the gas-phase reaction AlCl2(hfac) → AlCl2 + hfac (hfac: hexafluoroacetylacetonato) was studied in a collision-limit estimate on CCSD(T)//PBE0-D3(BJ) (remark: not checked against measurements), where its log₁₀ of the upper-bound high-pressure-limit rate coefficient in s⁻¹ at 200 °C equals -42.0, its log₁₀ of the upper-bound high-pressure-limit rate coefficient in s⁻¹ at 300 °C equals -30.9 and its log₁₀ of the upper-bound high-pressure-limit rate coefficient in s⁻¹ at 400 °C equals -23.2. Within HSE06 on r2SCAN+rVV10 geometries, Sb-doped antipolar orthorhombic Pbca HfO2 with 18.8% Sb on the cation sites and 4.69% charge-compensating O vacancies on the O sites (stress-free, one quasi-random Hf26Sb6O61 cell) (remark: not checked against measurements; a more distorted form of the stress-free antipolar phase is lower) is found to have an E − E_Pca2_1 of 27.2 meV per formula unit. Within r2SCAN, Al at an Zr site in a-Zr41Si11N48 (mean over sites) (remark: not checked against measurements; a learned potential made the glass) is found to have a formation energy of the substitutional atom, bulk Al and Zr references of 1.27 eV. Within scalar-relativistic r2SCAN, the Kr–Bi pair (neutral atoms, isolated) (lowest electronic state found, the interaction energy over the bare nuclei's repulsion) (remark: not checked against measurements) is found to have a screening function at r = 0.35 Å of 0.0829, a screening function at r = 0.4 Å of 0.0655, a screening function at r = 0.45 Å of 0.0519, a screening function at r = 0.5 Å of 0.0412, a screening function at r = 0.6 Å of 0.0271 and a screening function at r = 0.7 Å of 0.0187.